DFT results

* reactant complex of the gas-phase oxidative addition IrCp(CO) + Cl2 → IrCpCl2(CO), in the S = 1 spin state: ωB97M-V//ωB97X-D3(BJ) (remark: not checked against measurements; strong spin-orbit coupling is left out) enthalpy relative to the separated reactants at 298 K -5.0 kJ mol⁻¹
* wurtzite ZnO (space group P63mc), Ga on Zn's site next to a vacancy of Zn, in its lowest form at each charge: HSEsol (remark: not checked against measurements) P_min (q = 0), lowest principal value of the elastic dipole tensor Pij (P > 0 for expansion) 0.3 eV, median of the three elastic dipole tensor eigenvalues for the defect with charge 0 (positive when the crystal tends to expand) 0.8 eV, largest principal value of the elastic dipole tensor in charge state 0 (positive for lattice expansion) 1.5 eV
* amorphous indium-gallium oxide (2:1 In:Ga), In atom (bonded to 6 O at 2.10 to 2.27 Å), pristine, quenched model 5: DFT (r2SCAN) (remark: such values missed their lab check, which had only other elements; a learned potential made the glass) ¹¹⁵In nuclear quadrupole coupling constant (C_Q) 228 MHz, quadrupolar asymmetry 0.08
* O_i near the a-Al2O3/a-InGaZnO4 interface, z = 0.9 Å into a-Al2O3 (z = 0 at interface 2), nearest bonded atoms 2 O at q = +2 and 3 Al at q = -2: hybrid DFT (HSE06) (remark: one site in one model; its depth differs with its charge; this method missed its lab check) isotropic HFCC (17O) of the atom with the largest spin population, charge state +1 -55.2 MHz
* 4H-SiC (space group P6_3mc), fluorine in an interstitial position adjacent to chlorine replacing carbon, 4H polytype, charge +1, spin 1/2, on the hexagonal site of C, about C1 symmetry, nucleus: Si with 4 C at 1.88 to 1.90 Å and 1 Si at 2.63 Å, 2.63 Å from the atom with the most spin: PBEsol on HSE06 geometries (remark: rough, as it's sensitive to the k-mesh; the isotropic part lacks core polarization) ²⁹Si a_iso -38.4 MHz, axial component b of the ²⁹Si hyperfine tensor (A∥ = a + 2b) -1.28 MHz
* reaction [Pd(C2H7NO)(H2O)2]²⁺ + C2H7NO ⇌ [Pd(C2H7NO)2]²⁺ + 2 H2O in aqueous solution, ligand, in any protonation state: ethanolamine: r2SCAN-D4/SMD//B3LYP-D4 with no outer waters (remark: the same calculation in ωB97M-V/SMD missed its lab check; the method's mean absolute error on like measurements is 10.1 log units) log₁₀ K_bind (25 °C) 15.6
* oxidation of the Ge–H bond in the Ge cluster model Ge(GeH3)F2-H by peracetic acid in aqueous solution, reactants plus 3 explicit H2O, etchant conc. 1 M, multistep oxidative route: ωB97M-V/C-PCM//B3LYP-D4 (remark: this method missed its lab check; the change with temperature is unreliable; probably too high, as this functional overestimates saddles with a long O-O bond; ωB97M-V's barriers for Ge and SiGe are far above those from measured etch rates) log10 of the pseudo-first-order Eyring rate constant per bond in s⁻¹ at 80 °C and 1 mol/L etchant -8.1
* M-phase (P21/c) ZrO2 (-111) film with 6 layers of metal ions and vacuum on both sides, adsorbate 2 H2O on each face, 1 Sr on Zr site(s) and 1 O vacancy per 44 Å² surface cell, dopants in the outermost cation layer: one-shot HSE06 on r2SCAN+rVV10 orbitals and geometries (remark: not checked against measurements; includes a lasting rearrangement of the host) ΔE_sol (host + rock-salt SrO → doped host + monoclinic ZrO2) -0.581 eV per Sr
* In-Ga-Zn oxide (amorphous, 2:3:1 metal atomic ratio), Ga atom (bonded to 5 O at 1.84 to 2.11 Å), pristine, quenched model 5: DFT (r2SCAN) (remark: such values missed their lab check; a learned potential made the glass; the sign means little, as η is near 1) ⁷¹Ga C_Q 6.0 MHz, quadrupolar asymmetry 0.98
* TiO2 in the rutile structure with Ti partially replaced by Sc and Mo (2 and 1, respectively, in 16 formula units), minimum-energy configuration among those examined, no residual stress, sp. gr. Cm: DFT (PBEsol) (remark: not checked against measurements; the rutile cell can't hold a distortion that may lower it; functionals give different space groups) lowest zone-center optical phonon frequency of the 48-atom cell without LO-TO splitting 26 cm^-1, highest long-wavelength optical phonon frequency (48-atom cell, no longitudinal-transverse splitting) 831 cm^-1
* 2H-stacked WS2 (P63/mmc) in which silicon substitutes for 2.08% of the sulfur atoms (impurity density 7.7×10²⁰ cm⁻³), bulk layered material, ordered neutral dopants, lattice constants fixed at pristine r2SCAN+rVV10 values, SOC neglected: r2SCAN on r2SCAN+rVV10 geometries (remark: not checked against measurements) host-core-aligned shift of the conduction band minimum (CBM) with doping 0.018 eV, CBM spectral weight 96 %, Si-projected weight of the conduction-band edge 0.2 %
* (0001)-oriented α-Al2O3 with a hydroxylated surface (15.3 bridging OH sites/nm²), band of the O-H stretch of weakly hydrogen-bonded OH bonded to two Al (mixed with the O-H stretch of hydrogen-bonded OH bonded to two Al; one mode per cell) at the reacting site after the step O-H* + SiH2Cl2 → O-SiH2Cl* + HCl, simulation cell of 1.4 nm²: rev-vdW-DF2 (remark: not checked against measurements; the product may have lower forms) absolute IR intensity A per cell (E-field perpendicular to the surface) 80 km/mol
* AlAs (space group F-43m), struck Al lattice atom, single 22.6 eV recoil along [-1 -0.72 0.65] in a 144-atom cell at 0 K, 4-fold As coordination, launched 11° from the vector to a bonded neighbour, initial line of flight passing 0.5 Å from the As atom 2.4 Å ahead: r2SCAN molecular dynamics t(E_pot,max) 148.1 fs, recoil atom displacement at peak potential energy 2.59 Å, shortest Al-Al interatomic distance in the supercell during the trajectory 2.09 Å, minimum Al–As distance reached in the cell 1.49 Å, shortest As-As interatomic distance in the supercell during the trajectory 2.11 Å
* F-43m phase of GaAs with Y-for-Ga substitution at 6.25% of the Ga positions (doping level 1.4×10²¹ cm⁻³), without spin-orbit coupling, periodic arrangement of neutral dopant atoms, undoped bulk r2SCAN cell dimensions: LAK on r2SCAN geometries (remark: not checked against measurements) no. of free carriers per dopant (host conduction or valence band) 0.00
* GaAs (space group F-43m), As vacancy at the Ga core of the sessile vacancy-type Frank partial, 1/3⟨111⟩ partial dislocation, line along ⟨110⟩, fault in the (111) plane, core configuration of lowest energy found, periodic images of the defect 16.0 Å apart along the line: HSE06 on r2SCAN geometries (remark: the same calculation in r2SCAN missed its lab check in Si; includes the potential of a charged line, which depends on the cell; may include the metastable core's own relaxation) dislocation binding energy with the Fermi level at the middle of the band gap, positive if attractive, defect charge +1 in the bulk and -1 at the dislocation core 1.98 eV, binding energy to the dislocation in charge state -1 (positive = attractive) 2.22 eV
* Hf in place of one Mo atom 0.1 Å below the Mo/Si-terminated tetragonal MoSi2(110) surface: r2SCAN+rVV10 on rescaled rev-vdW-DF2 geometries (remark: the same calculation in rev-vdW-DF2 missed its lab check on pure metals) substitution energy of Hf for Mo relative to bulk Hf and bulk Mo -0.18 eV, solute segregation energy (zero at the corresponding site 4.6 Å deep, negative where this site is more stable) -1.34 eV
* bare Cu(111) surface, C atom (in CH3; bonded to 3 H, and to 3 Cu of the surface; one of 2 alike) of the adsorbed product of the step AlMe* → Al* + Me* (earlier: AlMe3 monomer dissociates at its bond to Me, then the fragment gives Me to the face), surface coverage 1.14 nm⁻²: RPBE ΔSCF on r2SCAN+rVV10 geometries (remark: not checked against measurements; the product may have lower forms) ΔBE(C 1s) vs. C bonded to 3 H and Al in AlMe3(g) (adsorbate-free surface work function added) -1.11 eV
* p(2×2) asymmetric-dimer phase of clean Si0.5Ge0.5(100), surface Si atom (bonded to Si and 2 Ge, and to O of the adsorbate; 0.6 Å below the adsorbate-free surface's top heavy atom) beside reacted AlMe2(OiPr) (split into C4H10AlO (on Ge and Si) and CH3 (on Si)), surface coverage 0.82 nm⁻²: r2SCAN+rVV10 (remark: one random arrangement of the alloy; other products may be lower) Si-Si bond distance 2.38 Å, Si-Ge bond length (min) 2.42 Å, length of the longest silicon–germanium bond 2.50 Å, length of the Si-O bond to the adsorbed species 1.81 Å
* hydroxylated m-HfO2(-111) slab with 2.3 singly coordinated and 2.3 bridge-bonded OH groups per nm² of surface, surface Hf atom (bonded to 6 O, and to Cl of the adsorbate; 1.5 Å below the adsorbate-free surface's top heavy atom; one of 2 alike) beside reacted SiMeCl3 (split into CH3Cl2Si (on Hf and O) and Cl (on Hf)), surface coverage 0.76 nm⁻²: HSE06 ΔSCF on r2SCAN+rVV10 geometries (remark: its lab check passed, but had no case like this; other products may be lower; less sure for a transition metal in a compound) XPS chemical shift of Hf 4f7/2 from the substrate component 0.09 eV
* In-Ga-Zn oxide (amorphous, 10:1:1 metal atomic ratio), O atom (bonded to 2 In and 1 Ga; 3.94 Å from the defect) at an O vacancy (charge +2; the missing O was bonded to 4 In; nearest metals In at 2.2 Å, In at 2.4 Å, In at 2.7 Å, In at 2.8 Å and In at 3.5 Å): LAK on r2SCAN geometries (remark: such values missed their lab check; a learned potential made the glass) ¹⁷O quadrupolar coupling constant C_Q 4.79 MHz
* otherwise hydrogen-covered germanium (001)-(2×1) surface, reaction SiH3CH3(g) → SiH3* + CH3* (dissociative adsorption; SiH3 goes to the Sn atom and CH3 to the Ge atom) at neighbouring atoms of two dimers in one row (bare Ge and bare Sn), surface supercell of 2.56 nm²: r2SCAN+rVV10 R(Si-Sn) in the transition-state geometry, new bond 2.93 Å, R(C-Ge) in the transition-state geometry, new bond 2.27 Å, TS bond length of the Si–C bond that is cleaved 2.13 Å, lower bound on the imaginary frequency of the transition state 318 cm^-1
* amorphous-phase HfF4, reaction Hf* + 4 F* + 4 Ga(NMe2)3(g) → Hf vacancy + Hf(NMe2)4(g) + 4 GaF(NMe2)2(g) at a top Hf atom (originally bonded to 6 F), cell area 1.39 nm²: HSE06-D3(BJ)//r2SCAN+rVV10 (remark: r2SCAN+rVV10 missed its lab check on which materials etch; one site of one small amorphous model) overall ΔE per removed atom 4.50 eV
* Si(100)-2×1 slab with the dangling bond of every dimer atom saturated by one H, reaction Si-H* + SiH(NMe2)3 → Si-NMe2* + SiH2(NMe2)2 (ligand's swap with surface hydrogen), simulation cell of area 1.18 nm²: HSE06-D3(BJ)//r2SCAN+rVV10 with a ωB97M-V cluster correction (remark: not checked against measurements) E_act from the largest minimum-to-saddle rise 1.19 eV, energy of the transition state with respect to the infinitely separated reactants 0.55 eV, reverse-direction barrier height, max rise from a minimum to a saddle 0.85 eV, overall barrier height including desorption, max(Ej − Ei) over all states i and later states j 1.19 eV
* bare (111) surface of cubic bixbyite Y2O3, surface Y atom (bonded to 5 O, and to O of the adsorbate; 0.8 Å below the adsorbate-free surface's top heavy atom; one of 2 alike) beside reacted EtOH (split into C2H5O (on Y) and H (on O)), surface coverage 0.52 nm⁻²: r2SCAN ΔSCF on r2SCAN+rVV10 geometries (remark: its lab check passed, but had no case like this; other products may be lower; less sure for a transition metal in a compound) XPS chemical shift of Y 3d5/2 from the substrate component 0.30 eV, initial-state term of ΔEB(Y 3d5/2) relative to the substrate line 0.14 eV, final-state term of ΔEB(Y 3d5/2) relative to the substrate peak 0.16 eV